DFT results

monoclinic ZrO2 [P21/c], Cu on Zr's site, net spin 1 μB at charge 0 and 0 μB at charge -1
functional: r²SCAN
remark: the spin is unsure; such energies were too low in their lab check
vertical emission energy for radiative capture of an electron by the defect in charge state 0: 2.49 eV